Simulation summary

## Mg2Pd3Sb(11-20) surface [P-3m1], film thickness 6.8 Å
PBEsol results
DOS within ~0.2 eV of EF: 0.537 states/eV per atom

## Mg2Ru2Sn, (100) film, about 10 Å thick (on the ordered crystal's own axes), with Ag for the outermost Mg
PBEsol results
DOS within ~0.2 eV of EF: 0.901 states/eV per atom
spin polarization near the Fermi level: -10.67 %
maximum local spin moment: 0.428 Bohr magnetons

## TaMoSe4 [Pmma], freestanding sheet, 4L
HSE06+D3(BJ) results
DOS within ~0.2 eV of EF: 0.394 states/eV per atom

## SrMgAg2Ga2 [P-3m1]
PBEsol results
DOS within ~0.2 eV of EF: 0.411 states/eV per atom
Voigt–Reuss–Hill shear modulus: 29.84 GPa
VRH Young's modulus: 76.45 GPa
elastic stiffness constant C11: 124.4 GPa
elastic stiffness constant C12: 50.21 GPa
elastic stiffness constant C13: 27.77 GPa

## RuCoNi2(10-10) surface [R-3m], film thickness 6.6 Å
r²SCAN results
DOS within ~0.2 eV of EF: 1.266 states/eV per atom
spin polarization near the Fermi level: -44.47 %
maximum local spin moment: 2.075 Bohr magnetons

## Sr2NiH5(100) surface [I4mm], film thickness 10.3 Å
LDA results
DOS within ~0.2 eV of EF: 0.360 states/eV per atom

## AgSnCrSe3(110) surface [Cmcm], film thickness 10.8 Å
r²SCAN results
DOS within ~0.2 eV of EF: 0.161 states/eV per atom
spin polarization near the Fermi level: 99.33 %
maximum local spin moment: 3.121 Bohr magnetons

## ScNi, (110) film, about 9 Å thick, with Pt for the outermost Ni
r²SCAN results
DOS within ~0.2 eV of EF: 0.602 states/eV per atom